Calculated properties

Within DFT-HSE06, Br1 Cr1 Li1 P1 [P3m1, no. 156] (+3% biaxial strain in the (0001) plane) is found to have a calculated band gap E_g of 1.13 eV. the zirconium cobalt germanide ZrCo6Ge6 [P6/mmm, no. 191] was studied in DFT (LDA), where its mean density of states in a window of roughly ±0.4 eV centred on E_F equals 0.714 states/eV per atom.